1. tetragonal TaW₂Ge in #129: PBEsol volume 15.9 Å³/atom
2. orthorhombic NaLaTa₂O₇ in #36: r2SCAN magnetic moment 0.00 μB/atom
3. trigonal YInP₂ in #156, (112̄0)-oriented surface: r2SCAN+rVV10 surface energy 0.94 J/m2
4. Zr5IrTe3 in C2/m: r2SCAN calculated band gap 0.00 eV
5. cubic NaLi₂As in #225: DD-r2SCANH with spin-orbit coupling calculated band gap 2.21 eV
6. TaSeBr in Pmn21: vdW-DF-cx magnetic moment 0.00 μB/atom
7. Sc5InN5 in P4/mmm: r2SCAN volume 12.8 Å³/atom
8. orthorhombic ZnBeS₂ in #33: HSE06 calculated band gap 4.67 eV